## bare NiSi(010), in the setting Pnma, whose b is the shortest axis, surface Ni atom (bonded to 5 Si, and to C of the adsorbate; 0.2 Å above the adsorbate-free surface's top heavy atom) beside reacted Mo(CO)6 (split into C5MoO5 (on Ni and Si) and CO (on Ni)), coverage 0.89 per nm²
RPBE ΔSCF on r²SCAN+rVV10 geometries results
remark: its lab check passed, but had no case like this; the thin slab distorts; the surface is metastable, as it has a lower form; its calibration, in a metal, may not carry over; other products may be lower
Ni 2p3/2 binding energy (referenced to the Fermi level, calibrated to one measured line): 853.46 eV

## bare (110) face of NiAl, surface Ni atom (bonded to 6 Al and 3 Ni, and to W of the adsorbate; 0.3 Å below the adsorbate-free surface's top heavy atom) beside intact adsorbed WF6, surface coverage 1.08 nm⁻²
PBEsol ΔSCF on r²SCAN+rVV10 geometries results
remark: its lab check passed, but had no case like this; partly dissociated, with a bond stretched by over 18%; may be in another magnetic state; at best metastable, as a reacted form is lower
Ni 2p3/2 binding energy (referenced to the Fermi level, calibrated to one measured line): 853.14 eV
Ni 2p3/2 binding energy shift relative to the substrate peak: 0.26 eV